Calculated properties

Crystal; Case; Method; Result
wurtzite-structure GaN containing 4.17 at.% beryllium and 4.17 at.% germanium relative to total cations; relaxed lattice parameters and positions (zero stress), one Ga₄₄Be₂Ge₂N₄₈ SQS, no configurational averaging; r2SCAN+rVV10; "mean Z* of Ga normal to the c axis 2.63 e; mean BEC of Ga along c 2.76 e; mean Z* of Be normal to the c axis 1.86 e; mean BEC of Be along c 1.95 e; mean Z* of Ge normal to the c axis 3.06 e; mean BEC of Ge along c 3.17 e"
P21/c monoclinic phase of Hf₀.₅Zr₀.₅O₂ with Ga dopants on 6.25% of cation sites and P co-dopants on 6.25%; relaxed lattice parameters and positions (zero stress), one Hf₁₄Zr₁₄Ga₂P₂O₆₄ SQS, no configurational averaging; r2SCAN+rVV10; "mean BEC of Ga 3.54 e; mean BEC of Hf 5.18 e; mean BEC of Zr 5.21 e; mean BEC of P 4.04 e; mean BEC of O -2.51 e"
wurtzite GaN doped with 33.3% Nd on the cation sites; relaxed lattice parameters and positions (zero stress), one Ga₃₂Nd₁₆N₄₈ SQS, no configurational averaging; r2SCAN+rVV10; "mean Z* of Ga normal to the c axis 2.74 e; mean BEC of Ga along c 2.82 e; mean Z* of Nd normal to the c axis 3.49 e; mean BEC of Nd along c 3.65 e; mean Z* of N normal to the c axis -2.99 e; mean BEC of N along c -3.10 e"